Simulation summary

a free-standing (100) film of 7 cation layers cut from rock salt (Fm-3m) MgO, 3×3 cell, bare, doped with 1 Ca for Mg per 79 Å² cell, dopants in the outermost cation layer
functional: r2SCAN+rVV10
remark: this method missed its lab check
segregation energy from the film's middle (negative if favorable): -1.107 eV per Ca

Pca2_1 HfO$_{2}$ (001) slab in vacuum (6 cation layers), c as the polar axis, (1×2) cell, adsorbates: 2 OH⁻ (positive face) and 2 H⁺ (negative face), defects per 52 Å² cell: 1 Ca_Hf and 1 V_O, dopant site: outermost cation layer at the positive polar face
functional: one-shot HSE06 on r2SCAN+rVV10 orbitals and geometries
remark: the same calculation in r2SCAN+rVV10 missed its lab check
segregation energy from the film's middle (negative if favorable): -0.364 eV per Ca